Simulation summary

Task: estimate the r2SCAN meta-GGA result for interstitial H in alpha-quartz SiO2 (P3221) (charge +1) (remark: such values missed their lab check).
Answer: O 1s initial-state CLS (binding-energy scale, perfect-crystal reference) of one atom at a distance of 1.0 Å from the defect centre 3.71 eV, O 1s initial-state CLS (binding-energy scale, perfect-crystal reference) of one atom at a distance of 1.9 Å from the defect centre 1.36 eV, O 1s initial-state CLS (binding-energy scale, perfect-crystal reference) of one atom at a distance of 2.5 Å from the defect centre 1.27 eV, O 1s initial-state CLS (binding-energy scale, perfect-crystal reference) of one atom at a distance of 2.6 Å from the defect centre 1.31 eV, O 1s initial-state CLS (binding-energy scale, perfect-crystal reference) of one atom at a distance of 2.7 Å from the defect centre 0.88 eV and O 1s initial-state CLS (binding-energy scale, perfect-crystal reference) of one atom at a distance of 2.9 Å from the defect centre 0.85 eV